Simulation summary

compound  space group  case  method  remark  result
ZnO  P63mc  wurtzite structure, under a constant hydrostatic pressure of 4 GPa, in tension along [0001], other stresses relaxed, stress and strain counted from the hydrostatic state  DFT-PBEsol  -  true stress in tension at 15% strain 28.2 GPa; true stress in tension at 17.5% strain 32.5 GPa; true stress in tension at 20% strain 34.3 GPa; true stress in tension at 20.6% strain 33.8 GPa
GaAs  F4̄3m, No. 216  periodically ordered alloy containing 1 C_Ga per 8 Ga lattice sites, F4̄3m Ga₇CAs₈ cell, zero net charge, [111] tensile loading, transverse and shear stresses relaxed  RPBE  the structure may change to another form before the highest stress  true stress in tension at 10.9% strain 4.97 GPa; true stress in tension at 11.6% strain 5.25 GPa; true stress in tension at 12.2% strain 5.52 GPa; true stress in tension at 13.4% strain 5.99 GPa; true stress in tension at 15.9% strain 6.66 GPa
cubic RuSi  Pm3̄m, No. 221  relaxed [111] tensile loading at a fixed hydrostatic pressure of 8 GPa, with the pressurized crystal as the stress and strain reference  RPBE  -  true stress in tension at 1% strain 2.11 GPa; true stress in tension at 2.5% strain 5.32 GPa; true stress in tension at 5% strain 10.0 GPa; true stress in tension at 7.5% strain 13.9 GPa
Mo  Im-3m  ordered alloy with Sc on 1 of 16 Mo sites, neutral Mo15Sc cell of symmetry Pm-3m, in tension along [100], other stresses relaxed  RPBE  -  true stress in tension at 13.2% strain 25.0 GPa; true stress in tension at 15% strain 24.6 GPa; true stress in tension at 17.5% strain 23.3 GPa